DFT results

polar orthorhombic (Pca21) ZrO2 with Ca on 6.25% of the cation sites and compensating vacancies on 3.12% of the O sites (clamped to the polar phase's (001) plane at -2% biaxial strain, in its own lowest orientation, one quasi-random Zr30Ca2O62 cell) was studied in r²SCAN+rVV10, where its average Bader charge of Ca equals 1.59 e, its average Bader charge of Zr equals 2.68 e and its average Bader charge of O equals -1.35 e.